Crystal, Method, Remark, Result
substitutional Ni on the Mo site next to S vacancy in freestanding 2H-MoS2 monolayer, r²SCAN+rVV10, not checked against measurements, "formation energy when neutral (from fcc Ni, bcc Mo and α-S) 5.56 eV"
S adatom on a freestanding InSe monolayer, HSE06, not checked against measurements, formation energy of the neutral defect relative to α-S 1.14 eV
"Co substitution at W paired with a neighbouring H adatom, free-standing 2D 2H-WSe2", r²SCAN+rVV10, "a lower bound, as the guest's own compounds aren't counted; not checked against measurements", "E^f[X⁰] in the W-rich limit, with μ(Co) from hcp Co and μ(H) from H2(g) 3.03 eV; E^f[X⁰] in the Se-rich limit, with μ(Co) from hcp Co and μ(H) from H2(g) 1.41 eV"
B interstitial impurity inside a free-standing octahedral (1T) HfS2 monolayer, rev-vdW-DF2, depends on the cell's size; a carrier spreads over the cell; not checked against measurements, formation energy of the neutral defect relative to α-B 2.81 eV
Si_Se in free-standing monolayer 1T-ZrSe2, r²SCAN+rVV10, depends on the cell's size; a carrier spreads over the cell; not checked against measurements, formation energy when neutral (from diamond-structure Si and solid Se) 4.39 eV